ferroelectric orthorhombic hafnium oxide, Y–F complex (Y_Hf–F_O), lowest-energy configuration for each charge state by r2SCAN meta-GGA (remark: not checked against measurements) → relaxation volume at charge +1, Fermi level at the top of the valence band 7.4 Å^3, relaxation volume in charge state +1 with the Fermi level at the conduction band minimum 9.1 Å^3
cubic Mo (molybdenum) (No. 229), brittle cleavage along a (100) sheet of Pb solutes occupying Mo lattice sites, lead sheet concentration 2.52/nm², equivalent to 1 in every 4 primitive planar cells, neutral supercell, split at an interlayer distance of 1.58 Å by r2SCAN meta-GGA (remark: r2SCAN probably overstates the clean faces' magnetism) → tensile stress across the cleavage plane when rigidly opened by 0.25 Å 25.4 GPa, tensile stress across the cleavage plane when rigidly opened by 0.45 Å 33.0 GPa, tensile stress across the cleavage plane when rigidly opened by 0.65 Å 34.8 GPa, tensile stress across the cleavage plane when rigidly opened by 0.9 Å 32.4 GPa, tensile stress across the cleavage plane when rigidly opened by 1.4 Å 22.8 GPa